With rev-vdW-DF2, we obtain for TaWSe2S2 in P-6m2 (2 + 2 superlattice) a formation energy per atom of -0.88 eV per atom.
With PBEsol, we obtain for Mn$_{2}$FePdNi$_{4}$ in P$\bar{4}$m2, tetragonal ((1+1) SL) a formation energy per atom of 0.01 eV per atom.
With PET-OMAD-S (machine-learned potential), we obtain for NaLiAs2Se4 in Cm (2 + 2 superlattice) a formation energy per atom of -0.51 eV per atom.
With LAK, we obtain for BaCaNb2O6 in Amm2 (remark: doubtful: it includes the strain energy of another functional's geometry) a formation energy per atom of -3.10 eV per atom.
Calculations on In3Ga3P5As in Cm (2 + 2 superlattice) with PBEsol yield a formation energy per atom of -0.26 eV per atom.
Calculations on ordered Ti$_{0.5}$Hf$_{0.5}$S$_{2}$ in Cmmm, orthorhombic with PET-OMAD-S (machine-learned potential) yield a formation energy per atom of -1.35 eV per atom.
With PET-OMAD-S (machine-learned potential), we obtain for CsRbSn2Br6 in P4/mmm (1 + 1 superlattice) a formation energy per atom of -1.31 eV per atom.
With rSCAN, we obtain for LaTeF in P6$_{3}$mc, hexagonal a formation energy per atom of -2.88 eV per atom.
With PET-OMat-S (machine-learned potential), we obtain for CsSnClIBr in P4/mmm (1 + 1 superlattice) a formation energy per atom of -1.34 eV per atom.
With r²SCAN, we obtain for In2IBr in Amm2 (3 + 3 superlattice) a formation energy per atom of -0.75 eV per atom.
With PET-OMat-S (machine-learned potential), we obtain for TaNbCN in Pma2, orthorhombic ((2+2) SL) a formation energy per atom of -0.82 eV per atom.
With PBE+D3(BJ), we obtain for a 2D sheet of SnSiCS a formation energy per atom of 0.30 eV per atom.
With PET-MAD-S 1.6 (machine-learned potential), we obtain for ordered Hf$_{0.5}$Zr$_{0.5}$H$_{2}$ in R$\bar{3}$m, rhombohedral a formation energy per atom of -0.56 eV per atom.
With PBEsol, we obtain for ZrIr$_{2}$ in Fd$\bar{3}$m, cubic a formation energy per atom of -0.69 eV per atom.
Calculations on Ti$_{2}$TaNbMo$_{4}$ in P2$_{1}$/m, monoclinic ((2+2) SL) with LDA (remark: doubtful: it includes the strain energy of another functional's geometry) yield a formation energy per atom of -0.07 eV per atom.
With PBEsol, we obtain for NaLiTaNbO$_{6}$ in R3, rhombohedral ((2+2) SL) (remark: doubtful: it includes the strain energy of another functional's geometry) a formation energy per atom of -2.61 eV per atom.